Computed values

Crystal  Space group  System  Functional  Remark  Result
AlH(CH$_3$) on Al/Sc-terminated Al$_3$Sc(111) with 16.4 preadsorbed Al atoms/nm²  -  1.16 nm² cell  r2SCAN+rVV10//rev-vdW-DF2  the same calculation in rev-vdW-DF2 missed its lab check on clean surfaces; the surface itself rearranges; an adsorbed state may be short-lived  ΔE$_f$ vs. Al(s) and CH$_4$(g) 0.53 eV; change in E$_{ads}$ with respect to the pristine surface (positive = less strongly bound) 0.83 eV
aluminum at the coincidence-lattice interface of iridium (111) with the (0001) face of β-phase Si$_3$N$_4$  -  one solute atom per 1.60 nm², matched at 25:3 surface cells, rotated by 30°, Si3N4 strained by 3.2% and 3.2%  RPBE  the same calculation in r2SCAN missed its lab check; an idealized interface, with no sites tried inside the Si3N4  Rice-Wang change in cleavage work per impurity atom (negative when embrittling), impurity left on the Ir side of the cleaved interface 0.33 eV
alpha-quartz SiO$_2$  -  P$_{Si}$-V$_{O}$ complex, charge -1, atom: O with 1 Si at 1.63 Å and 1 P at 1.67 Å, 1.5 Å from the defect  PBEsol ΔSCF on r2SCAN geometries  such values missed their lab check  O 1s core-level binding energy shift from the defect-free crystal -1.25 eV
alpha-AlF$_3$ (01-12), 6-fold coordinated site  -  ligand transfer F* + Al(CH3)3 → CH3* + AlF(CH3)2, which hands CH3 to a top Al atom (originally bonded to 6 F), 1.92 nm² cell  transition-state theory on HSE06-D3(BJ)//r2SCAN+rVV10  r2SCAN+rVV10 missed its lab check on barriers; a higher saddle may lie on the way; a lower path may exist; much of the barrier may be the way back from a partly reacted state; the products lie above the transition state; the saddle may be that of another motion  common logarithm of the reaction frequency per free site in s⁻¹ at 350 °C, gas supplied at 1 Torr -0.2; log10 of the surface reaction rate constant in s⁻¹ at 150 °C, from the adsorbed state -5.9; log10 of the surface reaction rate constant in s⁻¹ at 250 °C, from the adsorbed state -2.1; log10 of the surface reaction rate constant in s⁻¹ at 350 °C, from the adsorbed state 0.5
β-Si3N4(0001) with 6.0 Si-H and 6.0 NH per nm²  -  reaction Si-H* + SiMe3(NMe2) → Si-SiMe3* + HNMe2 (SiMe3(NMe2) = (dimethylamino)trimethylsilane), 1.50 nm² cell, gas at 10 Pa  transition-state theory on HSE06-D3(BJ)//r2SCAN+rVV10  r2SCAN+rVV10 missed its lab check on sticking probabilities; with estimated vibrations  log10 of the site-normalized net reaction rate in s⁻¹ at 150 °C, with competing channels neglected -26.1; log10 of the site-normalized net reaction rate in s⁻¹ at 250 °C, with competing channels neglected -22.0; log10 of the site-normalized net reaction rate in s⁻¹ at 350 °C, with competing channels neglected -19.3; log10 of the site-normalized net reaction rate in s⁻¹ at 450 °C, with competing channels neglected -17.2
cubic Li$_2$AuSn  F-43m  r2SCAN structure  PBEsol  -  mean Fermi velocity v$_F$ 10.9 ×10⁵ m/s
neutral Ru atom interacting with a neutral Re atom in vacuum  -  lowest electronic state found, relative to the separate atoms  scalar-relativistic PBE0  not checked against measurements; lacks spin-orbit coupling, which matters here  pair potential V(r) at r = 1.1 Å 135.3 eV; pair potential V(r) at r = 1.2 Å 79.72 eV; pair potential V(r) at r = 1.3 Å 45.79 eV; pair potential V(r) at r = 1.4 Å 25.13 eV; pair potential V(r) at r = 1.5 Å 12.73 eV; pair potential V(r) at r = 1.6 Å 5.471 eV
cubic Si  Fd-3m  Si PKA, bonded to 4 Si, 144-atom cell at 0 K, kicked along [1 0.31 -0.38], 56° from pointing at a bonded neighbour, on a line that passes 0.2 Å from the Si atom 4.5 Å ahead, one trajectory after a recoil of 17.2 eV  r2SCAN molecular dynamics  from the last frame, without relaxing  number of silicon vacancies remaining 1; final count of defect atoms (interstitials + shifted atoms + antisites) 2; number of replacement atoms (excluding antisites) 1; final PKA displacement 4.3 Å
uncovered Ru(0001) surface  -  reaction OMe* → O* + CH3* (ligand's decomposition on a metal; following MeOH → OMe* + H), 1.01 nm² cell  rev-vdW-DF2//r2SCAN+rVV10  not checked against measurements  net energy change on reaction, ΔE -0.85 eV; reaction energy to the product at the most stable site found -0.96 eV
orthorhombic Pca2_1 ZrO$_2$ with Y and Ga on 3.12% and 3.12% of the cation sites and compensating V_O on 1.56% of the O sites  -  stress-free, one quasi-random Zr30YGaO63 cell, uniform polarization reversal through the tetragonal structure  r2SCAN+rVV10  not checked against measurements  barrier height for polarization switching 23.9 meV per formula unit; energy difference between the reversed and initial states at fixed dopant positions 21.0 meV per formula unit; ferroelectric polarization P$_s$ along c, half of the total reversal 2P_s 42.0 μC/cm2
Si_Al in the Mo(110)/a-Al$_2$O$_3$/Mo(110) stack with 6.2 excess O per nm²  -  2.9 Å from the electrode's outer plane at interface 1, at a site bonded to 5 O, 8.9×10¹³ per cm²  LAK  one site in one model; includes another atom's leaving its site; includes a wider rearrangement of the stack; only its sign was checked against measurements  shift in electron barrier height (positive if the EWF increases) -0.30 eV
rutile GeO$_2$  -  W$_{i}$  HSE06  this charge state isn't settled  shortest W–O separation, defect charge +3 1.88 Å; shortest W–O separation, defect charge +2 1.95 Å